DFT results

We ran r²SCAN+rVV10//rev-vdW-DF2 on CH3I adsorbed on Mo/N-terminated β-Mo2N(001) (remark: the same calculation in rev-vdW-DF2 missed its lab check) and found that its adsorption energy (negative if bound) is -1.22 eV and its formation energy (against CH4(g), HI(g) and H2(g)) is -0.48 eV.
When gaseous AlMe(SMe)⁺ (singlet, cation of: (methanethiolato)(methyl)aluminium) is calculated with ωB97X-D3(BJ), the Hirshfeld charge on the Al atom is 0.86 e, the Hirshfeld charge on the methyl ligand is 0.03 e and the Hirshfeld charge on the methanethiolato ligand is 0.11 e.
When Mg replacing Hf in ordered Hf0.5Zr0.5O2 (space group Pc, No. 7) (polar orthorhombic phase, Hf and Zr in alternate (001) planes, charge -1, spin 1/2, about C1 symmetry, nucleus: O with 1 Hf at 1.99 Å, 1 Zr at 2.08 Å and 1 Mg at 2.16 Å, 2.67 Å from the atom with the most spin) is calculated with r²SCAN on HSE06 geometries (remark: in a test radical the isotropic part was over 25% off the all-electron value), the isotropic ¹⁷O hyperfine coupling a is -10.1 MHz and the axial ¹⁷O hyperfine coupling b (A∥ = a + 2b) is -9.93 MHz.
We ran harmonic transition-state theory on optB88-vdW//rev-vdW-DF2 on dissociation of adsorbed Rh(CH3NC(CH3)NCH2) into Rh* and CH3NC(CH3)NCH2* on Rh(111) (remark: the same calculation in rev-vdW-DF2 missed its lab check on barriers) and found that its log10 of the forward rate constant in s⁻¹ (200 °C) is 10.5, its log10 of the forward rate constant in s⁻¹ (300 °C) is 11.1, its log10 of the forward rate constant in s⁻¹ (400 °C) is 11.4 and its log10 of the backward rate constant in s⁻¹ (300 °C, per site at unit coverages) is 9.7.
When interfacial Ti at coincident Cu(001)/TiN(001) (0.83 nm² of interface per solute atom, surface cell ratio 13:9, relative rotation 33.7°, residual TiN strain 1.5% / 1.5%) is calculated with PBEsol (remark: not checked against measurements; an idealized interface, with no sites tried inside the TiN), the segregation energy from a substitutional site in bulk Cu (negative if bound) (most stable site) is -1.13 eV.
When the removal of one surface atom as MoF4(g) on initially bare Mo(100), after adsorbing 5.1 F per nm² (0.79 nm² cell) is calculated with rev-vdW-DF2//r²SCAN+rVV10 (remark: not checked against measurements; an upper bound; r2SCAN+rVV10's magnetism here may be an artefact), the removal energy (at the easiest site found, with any ligands taken from the surface) is 7.25 eV.
We ran scalar-relativistic Hartree-Fock on an isolated neutral Ti–Rh atom pair (lowest electronic state found, head-on collision, vs. center-of-mass energy) (remark: not checked against measurements) and found that its distance of closest approach (at 3 eV) is 1.787 Å, its distance of closest approach (at 10 eV) is 1.477 Å, its distance of closest approach (at 30 eV) is 1.261 Å, its distance of closest approach (at 100 eV) is 1.014 Å, its distance of closest approach (at 300 eV) is 0.802 Å and its distance of closest approach (at 1000 eV) is 0.592 Å.
When gaseous ZrCl(NH2)3⁻ (doublet, anion of: triamidochlorozirconium) is calculated with ωB97X-D3(BJ) (remark: the ion is at best metastable), the Hirshfeld spin population on each amido ligand is 0.03.
When WSi2 (space group I4/mmm) (C11b structure, in compression along [110], other stresses relaxed) is calculated with r²SCAN, the distance between the Si-Si neighbours that the load stretches most (at 10% compressive strain) is 2.683 Å, the distance between the Si-Si neighbours that the load stretches most (at 12% compressive strain) is 2.722 Å and the distance between the Si-Si neighbours that the load stretches most (at 14% compressive strain) is 2.771 Å.
When the intrinsic I2 fault on the (0001) plane in zinc(II) oxide (space group P6_3mc, No. 186) (2% biaxial compressive strain in the plane) is calculated with PBEsol on r²SCAN geometries, the step in an electron's potential energy across the fault (going towards the cation face) is -0.088 eV.
We ran CCSD(T)//ωB97X-D3(BJ) on gas-phase negative ion formation via e⁻ + MoO(OH)2 → Mo(OH)2 + O⁻ (remark: not checked against measurements; some of this molecule's thresholds have a large triples correction; a ground state's spin is unsure) and found that its thermochemical threshold energy at 0 K is 5.42 eV.
When a Ga atom (bonded to 4 O; 2.51 Å from the defect) at interstitial H (charge -1; as H on metal; nearest metals Ga at 1.6 Å, Ga at 2.5 Å, Ga at 2.5 Å, In at 2.9 Å and Ga at 3.2 Å) in amorphous oxide of In and Ga in the atomic ratio 1:1 is calculated with r²SCAN (remark: not checked against measurements; a learned potential made the glass; usually not the lowest form at this charge; without the cell's charged background, about 0.2 eV higher per unit of positive charge; with the core hole its sign may differ), the initial-state Ga 1s binding-energy shift (relative to its element's mean in the defect-free film) is 0.14 eV and the initial-state Ga 1s binding-energy shift (relative to the same atom without the defect) is 0.12 eV.
We ran r²SCAN+rVV10 on wurtzite Al0.75Sc0.25N in which Mg replaces 18.8% of the cations and 6.25% of the N sites are left vacant for charge compensation (relaxed lattice parameters and positions (zero stress), one Al27Sc12Mg9N45 SQS, no configurational averaging) and found that its density is 3.178 g/cm³, its effective polar phonon frequency (perpendicular to c) is 588 cm-1 and its effective polar phonon frequency (along c) is 387 cm-1.
We ran B3LYP-D4/C-PCM on the third transition state in the aqueous cleavage of the Si-F bond of Si(OH)F2-F by water (helped by HF) (3 further explicit waters, etchant at 1 mol/L, associative path; at this point: Si-F breaks and 3 H transfers) and found that its Si-F distance (bond to the leaving group) is 2.199 Å and its magnitude of the imaginary frequency is 248 cm-1.
When Cd:HfO2 in the non-polar Pbcn phase, with Cd on 6.25% of cation sites and compensating V_O on 3.12% of O sites (relaxed lattice parameters and positions (zero stress), one Hf30Cd2O62 SQS, no configurational averaging) is calculated with r²SCAN+rVV10, the volume per cation site is 36.69 Å³.
When a shorted capacitor of wurtzite Al0.67Sc0.33N (0001) between W-ended WN(0001) electrodes (8 cation planes thick, ordered alloy with zigzag chains of the rarer cation, NiAs-type WN strained to fit the film, abrupt single-domain model, at the interface that the polarization points toward) is calculated with r²SCAN+rVV10 (remark: not checked against measurements), the distance from the film's outermost cations to the electrode's first plane is 2.57 Å, the buckling of the electrode's first plane is 0.23 Å, the Bader charge of the nearer half of the electrode is -3.92 e/nm², the mean Bader charge of the film's outermost N is -2.21 e and the greatest height of the film's N beyond its outermost cations is -0.43 Å.